NiTaO$_4$ in F222, on the lattice of FeTaO4; HSE06 hybrid DFT; magnetic moment per atom: 0.00 μ_B/atom
Cu$_2$InGaO$_4$ in Pnnm; PET-MAD-S 1.6+D3(BJ) (machine-learned potential); B$_0$: 154 GPa
HgZnSSe in R3m, -1.5% biaxial strain in the (0001) plane; HSE06 hybrid DFT; computed lowest direct bandgap: 0.595 eV
HfTa$_2$O$_7$ in Pa-3; r2SCAN meta-GGA; lowest optical-branch frequency at the BZ center (negative for an imaginary mode): 40.19 cm⁻¹; ⟨ε$_∞$⟩: 3.083; directionally averaged long-wavelength refractive index: 1.756; optical birefringence (extraordinary minus ordinary): 0.000